DFT results

According to HSE06-D3(BJ)//r2SCAN+rVV10, the etch step (*O)3Si(CH3) + HF(g) + H2O(g) → (*O)2SiF(CH3) + *OH + H2O(g) (HF breaking the Si-O back bond, with H2O as the proton's relay) on a-SiO₂ (4.1 Si-CH₃/nm²) (at the Si atom initially coordinated to three O at 1.61, 1.64 and 1.66 Å and one C at 1.84 Å, breaking the 1.66 Å bond, 1.45 nm² supercell) (remark: not checked against measurements; one patch of a glass that a learned potential made; one site of one small amorphous model) has a total adsorption energy of the two co-adsorbed reactants (negative for exothermic adsorption) of -1.07 eV and a ΔE on going from isolated reactants to isolated products at the preferred site among those tested of -1.81 eV.